Calculated properties

the gas-phase protolysis CrO2Cl2 + HCOOH → CrO2(HCOO)Cl + HCl; transition-state theory with Eckart tunneling on ωB97M-V//ωB97X-D3(BJ) (remark: this method missed its lab check on rates); base-10 logarithm of the limiting high-pressure rate constant k∞ in cm³ molecule⁻¹ s⁻¹ at 100 °C: -23.7; base-10 logarithm of the limiting high-pressure rate constant k∞ in cm³ molecule⁻¹ s⁻¹ at 200 °C: -21.8; base-10 logarithm of the limiting high-pressure rate constant k∞ in cm³ molecule⁻¹ s⁻¹ at 300 °C: -20.5; base-10 logarithm of the limiting high-pressure rate constant k∞ in cm³ molecule⁻¹ s⁻¹ at 400 °C: -19.6
non-crystalline Ga-Zn oxide of metal composition Ga:Zn = 5:1, Ga atom (neighbours O at 1.91, 1.95, 2.03 and 2.16 Å; nearest metal Ga at 2.86 Å; 2.02 Å from the defect) with the most spin in its sphere at an O vacancy (charge +1; the missing O was bonded to 2 Ga and 2 Zn; nearest metals Ga at 2.0 Å, Ga at 2.1 Å, Zn at 2.5 Å, Zn at 2.7 Å and Ga at 3.1 Å); r2SCAN (remark: not checked against measurements; a learned potential made the glass; this method's Ga and In couplings were 30 to 70% too small in two measured radicals; the isotropic part lacks core polarization; this form is never the stable one in HSE06); isotropic component of the ⁶⁹Ga hyperfine coupling tensor: 3895 MHz; ⁶⁹Ga principal hyperfine coupling (smallest in magnitude): 3845 MHz; principal ⁶⁹Ga hyperfine coupling constant of intermediate magnitude: 3851 MHz; principal ⁶⁹Ga HFCC (largest in magnitude): 3989 MHz
gas-phase reaction [Bi(OH)3]2 → 2 Bi(OH)3; a collision-limit estimate on CCSD(T)//PBE0-D3(BJ) (remark: not checked against measurements); log10 of the upper limit to the high-pressure-limit rate constant (s⁻¹) at 200 °C: 9.4; log10 of the upper limit to the high-pressure-limit rate constant (s⁻¹) at 300 °C: 11.1; log10 of the upper limit to the high-pressure-limit rate constant (s⁻¹) at 400 °C: 12.3
reaction Ru(CH2CHCHCH2)(PhEt)* → Ru(CH2CHCHCH)(PhEt)* + H* on Ru(0001) precovered with 3.8 NH per nm², 1.59 nm² cell, PhEt: ethylbenzene; harmonic transition-state theory on RPBE//rev-vdW-DF2 (remark: may be too fast, as any rise to the separated fragments isn't counted); log10 γ (reaction probability per gas-phase collision with the surface, no blocking by the layer, 300 °C): -19.0
a-Si3N4 surface at coverages of 4.3 nm⁻² for F and 4.3 nm⁻² for NH, reaction F* + MoCl5 → Cl* + MoFCl4, 1.16 nm² cell; r2SCAN+rVV10 (remark: this method missed its lab check on barriers; a lower path may exist; its edge-sharing tetrahedra may be unusually reactive; one patch of a glass that a learned potential made; the slab has a lower form); ΔE‡ (from the adsorbed state): 1.52 eV; transition-state level, with the zero of energy at the separated reactants: 0.54 eV
formation of 2 CCC* from open-chain C6* on the Rh(111) slab, chain-C6: a chain of bare carbon atoms; harmonic transition-state theory on RPBE//rev-vdW-DF2 (remark: the surface itself rearranges); lg(k_fwd/s⁻¹) at 200 °C: -4.2; lg(k_fwd/s⁻¹) at 300 °C: -1.4; lg(k_fwd/s⁻¹) at 400 °C: 0.6; log10 kb (s⁻¹ per site, unit coverages) at 300 °C: 1.9
α-cristobalite SiO2 (101) with silanol number αOH = 4.9 nm⁻² (single silanols), C atom (in a molecule with no bond to the surface; bonded to 4 C; one of 2 alike) of intact adsorbed 2,2,6,6-tetramethyl-3,5-heptanedione (enol), coverage 0.61 per nm²; PBEsol ΔSCF on r2SCAN+rVV10 geometries (remark: not checked against measurements); core-level C 1s binding-energy shift (relative to C bonded to 4 C in gaseous Hthd, 1.53, 1.53, 1.54 and 1.54 Å from its heavy neighbours): 0.28 eV
cluster of 3 Ir atoms on the clean β-Mo2N(001) surface, unreacted with the surface; RPBE (remark: the same calculation in r2SCAN+rVV10 missed its lab check; rests on an intact structure that is metastable against reacting with the surface); energy of the heaped or upright form less the flat-lying form: -0.41 eV
reaction Co(acac)3(g) + 2 SiH2Cl2(g) → CoSi2(s) + 2 CH3CCH(g) + 3 CH2CO(g) + 3 CO(g) + 7/2 H2(g) + 4 HCl(g), acac: acetylacetonate; RPBE//rev-vdW-DF2 (remark: this method missed its lab check, putting depositions too far uphill); E_elec(products) − E_elec(reactants): 12.39 eV; reaction Gibbs energy at 200 °C with all gaseous species at partial pressures of 1 bar: 1.84 eV; reaction Gibbs energy at 300 °C with all gaseous species at partial pressures of 1 bar: -0.04 eV; reaction Gibbs energy at 400 °C with all gaseous species at partial pressures of 1 bar: -1.92 eV
reaction MoF6* + SiH3* → MoF5* + SiH3F* on Si-terminated hexagonal MoSi2(10-11); optB88-vdW//rev-vdW-DF2 (remark: the same calculation in rev-vdW-DF2 missed its lab check; the surface itself rearranges; only an estimate, as no saddle converged; further bonds break past the saddle); E_act vs. separately adsorbed reactants: 1.83 eV
Al(CH3O)I* → AlI* + CH3O* on Al-terminated Al3Ta(110); RPBE//rev-vdW-DF2 (remark: this method puts whole depositions too far uphill; the surface itself rearranges); energy of reaction with all species adsorbed separately: 0.68 eV
non-crystalline In-Zn oxide of metal composition In:Zn = 1:2, In atom (neighbours O at 2.08, 2.08, 2.15, 2.18 and 2.23 Å; nearest metal Zn at 3.10 Å; 4.15 Å from the defect) at an O vacancy (charge +1; the missing O was bonded to 2 In and 2 Zn; nearest metals In at 1.7 Å, Zn at 2.2 Å, Zn at 2.5 Å, In at 2.6 Å and Zn at 2.9 Å); r2SCAN (remark: not checked against measurements; a learned potential made the glass; it may ionize in a larger cell; this method's Ga and In couplings were 30 to 70% too small in two measured radicals; the isotropic part lacks core polarization; this form is never the stable one in HSE06); isotropic hyperfine parameter a for In-115: 57.3 MHz; ¹¹⁵In hyperfine coupling tensor principal component (smallest in magnitude): 54.8 MHz; principal ¹¹⁵In hyperfine coupling constant of intermediate magnitude: 55.7 MHz; largest-magnitude principal value of the ¹¹⁵In hyperfine tensor: 61.5 MHz
gas-phase reaction W(SiMe3)F5 → WF5 + SiMe3; ωB97M-V//PBE0-D3(BJ) (remark: not checked against measurements); bond-breaking enthalpy at 298 K: 189.6 kJ mol⁻¹; reaction Gibbs energy, ΔrG, at T = 298 K and p = 1 bar: 132 kJ mol⁻¹; reaction Gibbs energy, ΔrG, at T = 500 K and p = 1 bar: 91 kJ mol⁻¹; reaction Gibbs energy, ΔrG, at T = 700 K and p = 1 bar: 52 kJ mol⁻¹
(2×1)-reconstructed silicon (100) surface with one chlorine atom bonded to each dimer atom, one impact of a neutral 25 eV Ar atom, incident along the normal, on a line that passes 0.51 Å from Cl 1.9 Å above the top and 0.27 Å from Si at the top, slab at 0 K; r2SCAN molecular dynamics (remark: not checked against measurements; a longer run might end differently; one trajectory, not a mean); no. of slab bonds still broken at the end: 0.00
the aqueous cleavage of the Si-N bond of Si(NH2)3-NHSiH3 (a cluster model of silicon nitride) by water (helped by NH4⁺), 3 further explicit waters, etchant at 1 mol/L, associative path; LC-ωPBE-D3(BJ)/SMD//B3LYP-D4 (remark: this method missed its lab check; probably overstates the barrier, as another protonated group would leave first; ωB97M-V's Si-N barriers are far below those from measured etch rates); effective activation Gibbs energy at 25 °C (maximum rise above the lowest preceding minimum, reactants included): 43.1 kJ mol⁻¹; base-10 logarithm of the per-bond Eyring rate in s⁻¹ at 25 °C and an etchant concentration of 1 mol L⁻¹: 5.2
pristine (100) surface of TiN, HfCl4 adsorbed on a full inhibitor layer of pyridine (bound by pyridine → C5H4N* + ½ H2; 4.5 per nm²), 1.78 nm² cell, gas at 10 Pa; transition-state theory on rev-vdW-DF2//r2SCAN+rVV10 (remark: not checked against measurements; with estimated vibrations); log10 of the equilibrium fractional coverage by the intact molecule at 250 °C, ignoring reactions: -10.3